## zircon-type ZrSiO4, point defect F_O
hybrid DFT (HSE06) results
metastable donor level (1+/0) above Ev: 5.78 eV
metastable donor level (1+/0) below Ec: 0.68 eV

## Ag2In2Se3S [C2, monoclinic], point defect V_Ag
r2SCAN+rVV10 with HSE06 band edges results
acceptor level (0/1−) above Ev: 0.04 eV
acceptor level (0/1−) below Ec: 1.12 eV